Task: estimate the PBE+D3(BJ) result for ordered Zn<sub>0.5</sub>Cd<sub>0.5</sub>Se<sub>0.75</sub>Te<sub>0.25</sub> (P3m1, No. 156).
Answer: hole effective mass (harmonic mean over directions) 0.221 mₑ